First-principles data

Q: What does GGA-PBEsol give for Ga2 O1 S5 Si2 (Cm)?
A: The shear modulus (Hill average) is 39.41 GPa, the Young's modulus (Hill average) is 100.3 GPa, the Poisson's ratio (Hill average) is 0.272, the longitudinal speed of sound in a polycrystal is 6.049 km/s and the transverse speed of sound in a polycrystal is 3.385 km/s.

Task: estimate the GGA-PBEsol result for Co1 Ni6 Si7 (P4/mmm).
Answer: volume 11 Å³ per atom

Q: What does HSE give for In2 La2 O1 Sc2 (I4/mmm)?
A: The volume is 25 Å³ per atom.

Q: What does GGA-PBEsol give for Zn3Cd5S8 (Pm)?
A: The mean electron mass is 0.13 electron masses.

Task: estimate the GGA-PBEsol result for Zr4AlIn (Pm).
Answer: volume 21 Å³ per atom

Task: estimate the GGA-PBEsol result for C1 Mo1 N4 Zr4 (Imm2).
Answer: energy of formation -1.5 eV per atom

Task: estimate the HISS result for Fe4 O13 Sb5 (P1̄) (remark: not the ground state).
Answer: volume 15 Å³ per atom

Q: What does r2SCAN+D3(BJ) give for C₅H₆N₂O₅ (P1̄) (P = 2 GPa)?
A: The hole mass (harmonic mean over directions) is 1.984 m_e.

Task: estimate the r²SCAN result for CdMnTe2 (Cm).
Answer: mean electron mass 0.18 electron masses

Q: What does r²SCAN give for As2 Cd1 K4 (R3̄m)?
A: The elastic constant C33 is 39.70 GPa, the elastic constant C44 is 4.76 GPa, the Poisson's ratio (Hill average) is 0.291, the longitudinal speed of sound in a polycrystal is 3.209 km/s, the transverse speed of sound in a polycrystal is 1.743 km/s and the elastic Debye temperature is 171.6 K.

Task: estimate the MACE-MPA-0 (machine-learned potential) result for Bi1 Cu2 Nd1 O2 Se2 (P4mm).
Answer: elastic constant C44 20.44 GPa, Poisson's ratio (Hill average) 0.334, longitudinal speed of sound in a polycrystal 3.865 km/s, transverse speed of sound in a polycrystal 1.931 km/s and elastic Debye temperature 246.7 K

Q: What does HSE give for Fe1 Ga1 O4 (I4₁md) ((001) plane strained biaxially by -1.6%)?
A: The net moment is 0.0 μB per atom.